With PBE0-D3(BJ) on r2SCAN+rVV10 geometries, we obtain for the reaction Si-C + HCl → Si-Cl + H-C of one molecule with one Si-C bond in a-SiOCN containing 11 at.% H (Si<sub>40</sub>O<sub>40</sub>N<sub>18</sub>C<sub>10</sub>H<sub>14</sub> cell) (single typical site, bond length 2.02 Å, target Si coordination: 2 O and 2 C, leaving C coordination: 4 Si, angles to the bond at C: 100°, 110°, 122°) (remark: not checked against measurements; the glass is a bond-switching model) an encounter complex energy relative to the infinitely separated molecule and glass of -0.45 eV.

Calculations on the reaction Si-O + H2S → Si-SH + H-O of one molecule with one Si-O bond in phosphosilicate glass with one P to eight Si (modelled as Si32P4O74) (at one 1.62 Å bond picked as typical, with the attacked Si bonded to 4 O, and the leaving O to 2 Si at an angle of 141° to the bond) with r2SCAN on r2SCAN+rVV10 geometries (remark: not checked against measurements; the glass is a bond-switching model) yield an encounter complex energy relative to the infinitely separated molecule and glass of 0.78 eV.

With r2SCAN+rVV10, we obtain for the reaction Si-O + H2 → Si-H + H-O of one molecule with one Si-O bond in Hf<sub>2</sub>Si<sub>2</sub>O<sub>5</sub>N<sub>2</sub> glass (one 1.61 Å Si–O bond chosen for a low transition state, attacked Si bonded to 3 O and 1 N, leaving O bonded to 1 Si and 1 Hf at 97° to the bond) (remark: not checked against measurements; a learned potential made the glass; other bonds change too; the search is unsure in glasses with a metal) an encounter complex energy relative to the infinitely separated molecule and glass of 0.47 eV.

Calculations on the reaction Si-CH3 + H2S → Si-SH + CH4 of one molecule with one Si-CH3 bond in porous organosilicate glass (SiCOH) with two methyl groups to three Si (modelled as Si27C18O45H54) (at one 1.84 Å bond picked for a low product, with the attacked Si bonded to 3 O and 1 C, and the leaving C to 3 H and 1 Si at angles of 109°, 111° and 113° to the bond) with r2SCAN on r2SCAN+rVV10 geometries (remark: not checked against measurements; the glass is a bond-switching model) yield an encounter complex energy relative to the infinitely separated molecule and glass of -0.17 eV.